{"compound": "tetragonal AgPN2", "space_group": "I-42d", "method": "DFT-r2SCAN", "computed smallest direct gap [eV]": 3.098}
{"compound": "orthorhombic Hf2TiGeO8", "space_group": "Cmmm", "system": "on the lattice of Hf2SnGeO8", "method": "MGGAC", "computed smallest direct gap [eV]": 2.263}
{"compound": "trigonal Be2HgZnSe4", "space_group": "P3m1", "method": "B3PW91", "computed smallest direct gap [eV]": 1.793}
{"compound": "rhombohedral MgSiS3", "space_group": "R-3", "method": "DD-RSH-CAM", "computed smallest direct gap [eV]": 3.189}
{"compound": "trigonal KIrS2", "space_group": "P-3m1", "method": "LDA+SOC", "computed smallest direct gap [eV]": 1.217}
{"compound": "cubic NO2 (nitrogen dioxide)", "space_group": "Im-3", "system": "at 2 GPa", "method": "HSE06+D3", "computed smallest direct gap [eV]": 4.514}
{"compound": "C5H3ClN2O2", "space_group": "P1", "system": "at 6 GPa", "method": "vdW-DF3-opt1", "computed smallest direct gap [eV]": 2.228}
{"compound": "tetragonal Ca4PBiO", "space_group": "I4mm", "method": "WC", "computed smallest direct gap [eV]": 1.192}
{"compound": "cubic Zn4SiGeO8", "space_group": "F-43m", "method": "DFT-HSE06", "computed smallest direct gap [eV]": 3.941}
{"compound": "monoclinic NaAgGa2S2Te2", "space_group": "C2", "system": "on the lattice of NaAgAl2S2Te2", "method": "DFT-PBEsol", "computed smallest direct gap [eV]": 1.230}
{"compound": "trigonal SrCa2P2", "space_group": "P-3m1", "method": "DFT-HSE06", "computed smallest direct gap [eV]": 2.757, "hole mass (harmonic mean over directions) [m_e]": 0.655}
{"compound": "tetragonal In2CO", "space_group": "I-42d", "method": "HISS", "computed smallest direct gap [eV]": 1.431}